{"formula": "monoclinic ZrO2", "sg": "P21/c", "case": "Au on Zr's site, charge 0, spin 1/2, about C1 symmetry, nucleus: Zr with 7 O at 2.06 to 2.25 Å, 4.77 Å from the atom with the most spin", "xc": "DD-PBE0 on HSE06 geometries", "remark": "this charge is never the stable one; the isotropic part lacks core polarization", "Zr-91 spin-dipolar hyperfine constant A_dip (A∥ = A_iso + 2A_dip) [MHz]": -0.53}
{"formula": "HfZrO4", "sg": "Pc", "case": "W on Hf's site next to a vacancy of Hf, polar orthorhombic phase, Hf and Zr in alternate (001) planes, charge -3, spin 1/2, about C1 symmetry, nucleus: Zr with 7 O at 2.03 to 2.26 Å, 3.42 Å from the atom with the most spin", "xc": "r2SCAN on HSE06 geometries", "remark": "hardly checked against measurements for such a metal; the isotropic part lacks core polarization; in a test radical the isotropic part was over 25% off the all-electron value", "Zr-91 spin-dipolar hyperfine constant A_dip (A∥ = A_iso + 2A_dip) [MHz]": -0.60}